Calculated properties

r2SCAN+rVV10 with HSE06 band edges predicts that I4/mcm BaTe2(101) on P-4m2 AlInAs2(100) [zincblende (110)] has a valence band lineup (film measured from the substrate) of 0.26 eV and a conduction band lineup (film measured from the substrate) of -0.06 eV.